[PBEsol] PbHgS2 (P3m1): Hill-averaged shear modulus G_H = 15.49 GPa, polycrystalline Young's modulus (Hill) = 42.29 GPa, C11 = 79.98 GPa, C12 = 35.36 GPa, C13 = 39.06 GPa
[r2SCAN] Mo3Ir4Co (Cmm2): calculated density = 16.22 g/cc, avg. NN distance r_NN = 2.643 Å, unit-cell edge length a = 5.437 Å, lattice parameter b = 7.633 Å, unit cell dimension c = 5.505 Å, average distance from the Ir site to its 12 nearest neighbors = 2.729 Å